formula, symmetry, theory, critical temperature within the anisotropic Migdal–Eliashberg formalism [K], experimental value
BaAlSi, #187, anisotropic Eliashberg theory in PBEsol, 3.7, -
NaPt3B, #191, anisotropic Eliashberg theory in PBEsol, 0.0, -
Ca2PaSi6, #164, anisotropic Eliashberg theory in PBEsol, 0.0, -
Chevrel-phase SnMo6S8, -, anisotropic Eliashberg theory in PBEsol, 9.6, superconducting temperature 11.8 K (Chevrel phase)
PaRh6As4, P-6m2, anisotropic Eliashberg theory in PBEsol, 1.9, -
C15 ThMg2, -, anisotropic Eliashberg theory in PBEsol, 1.4, -
BaRhSi, P4/nmm, anisotropic Eliashberg theory in PBEsol, 0.0, -
LiScMgPt, F-43m, anisotropic Eliashberg theory in PBEsol, 0.6, -
Ni2ZrAl, Fm-3m, anisotropic Eliashberg theory in PBEsol, 5.5, -